Within HSE06+D3(BJ), Sn4GaAl3Te4 (No. 6) (remark: doubtful: the gap is so narrow that the bands may be inverted) is found to have a hole mass (harmonic mean over directions) of 0.201 m_e.
Within vdW-DF-C09, the (110) surface of KSrBr3 (Cmcm) (12.6 Å film) (remark: doubtful: it includes the strain energy of another functional's geometry) is found to have a surface energy of 0.4 J/m².
Cu_Pd (site 2 of 2) in Au12Pd3Mg (No. 123) (1/6 substitution) was studied in optPBE-vdW, where its density of states within about 0.4 eV of the Fermi level equals 0.333 states/eV per atom.
Vanadium incorporated on the Ti sublattice in Ti4As3 (No. 220) (1/16 substitution) was studied in SOGGA11, where its density of states within about 0.4 eV of the Fermi level equals 0.900 states/eV per atom.
FrAt (110) (No. 221) (film thickness 13.2 Å) was studied in DFT-HSE06, where its theoretical smallest direct gap equals 3.279 eV.
V_Se^0 (site 2 of 7) in Zr4HfSe7Te3 (No. 156) (45 atoms per supercell, pure elements as reference) was studied in MS1 (remark: doubtful: it includes the strain energy of another functional's geometry), where its formation energy equals 3.4 eV.
Within DFT-r2SCAN, Al2Ga2P3As (No. 35) is found to have a bulk modulus of 86 GPa.
Within PET-OMat-S+D3(BJ) (machine-learned potential), In_Zn (site 4 of 4) in Zn4Hg2STe5 (No. 1) (1/12 substitution) is found to have a substitution energy of 0.4 eV.